Calculated properties

r2SCAN meta-GGA run on KBiSeTe (R3m) (remark: doubtful) finished: hole mass (harmonic mean over directions) = 1.704 m_e
DFT-LDA run on GaAl4P2As3 (R3m) finished: hole mass (harmonic mean over directions) = 0.222 m_e
vdW-DF-cx run on Cs2Al2SeS3 (Pm) (remark: doubtful) finished: hole mass (harmonic mean over directions) = 3.239 m_e
r2SCAN+rVV10 run on Sc2GeSb2Te7 (P-3m1) finished: hole mass (harmonic mean over directions) = 0.517 m_e
DFT-LDA run on MgP2 (Pna21) finished: hole mass (harmonic mean over directions) = 0.769 m_e
r2SCAN+rVV10 run on SnC2N2Te2 (P-1) finished: hole mass (harmonic mean over directions) = 0.505 m_e
DFT (PBEsol) run on Ga2Al4P3Sb3 (P-4m2) finished: hole mass (harmonic mean over directions) = 0.186 m_e, shear modulus (Hill average) = 36.83 GPa, Young's modulus (Hill average) = 93.30 GPa, elastic constant C11 = 124.2 GPa, elastic constant C12 = 26.74 GPa
DFT-LDA run on MgCu2SiS4 (I-42m) finished: hole mass (harmonic mean over directions) = 0.591 m_e, shear modulus (Hill average) = 29.48 GPa, Young's modulus (Hill average) = 79.63 GPa, elastic constant C11 = 118.0 GPa, elastic constant C12 = 81.57 GPa